Crystal, System, Functional, Remark, "Lower bound on log10 of the ratio of uptake rates, Cu(111) to SiOCH, at 150 °C", "Lower bound on log10 of the ratio of uptake rates, Cu(111) to SiOCH, at 250 °C", "Lower bound on log10 of the ratio of uptake rates, Cu(111) to SiOCH, at 350 °C", "Upper bound of log_10(r_Cu(111)/r_SiOCH), r = uptake rate, at 150 °C", "Upper bound of log_10(r_Cu(111)/r_SiOCH), r = uptake rate, at 250 °C", "Upper bound of log_10(r_Cu(111)/r_SiOCH), r = uptake rate, at 350 °C"
"Cu(111) (bare) versus SiOCH, represented by methylated amorphous SiO2 with 2.8 Si–CH3 and 1.4 OH per nm²", "initial uptake of bis(ethylcyclopentadienyl)ruthenium after the inhibitor (dimethylamino)trimethylsilane (100 Pa; a layer with a one-molecule gap in each cell wherever it stays, which leaves SiOCH with none), precursor pressure at the surface 10 Pa", transition-state theory on optB88-vdW//r2SCAN+rVV10 (no better than guessing on published processes), "r2SCAN+rVV10 missed its lab check on sticking probabilities; first steps on ideal surfaces, not a film's selectivity; one patch of a glass that a learned potential made; the limits are for a further step that takes 1 s or no time; the slab may have a lower form; this approach missed its lab check on selectivity; uptake on Cu(111) may be too high; uptake on SiOCH may be too high", 9.4, 9.8, 7.6, 18.1, 13.2, 10.4